compound & space group & method & remark & net magnetic moment μ [μB per atom] \\
\hline
ordered GeI0.5Cl1.5 & Pm, #6 & DFT-r2SCAN & - & 0.0 \\
IrGaGe & F-43m, #216 & DFT-r2SCAN & - & 0.0 \\
CsCo2As2 & I4/mmm, #139 & DFT-r2SCAN & - & 0.0 \\
W3Mo4Mn & Im-3m, #229 & DFT-r2SCAN & - & 0.3 \\
HgI2 & Cmc2_1, #36 & HSE06+D3 & - & 0.0 \\
Cd5Si5Sb2As8 & I-4, #82 & DFT-r2SCAN & - & 0.0 \\
Na2LiPr3Cl12 & P1, #1 & r²SCAN+rVV10 & 4f moments left out & 0.0 \\
Li2BeH4 & I-4, #82 & r²SCAN+rVV10 & - & 0.0 \\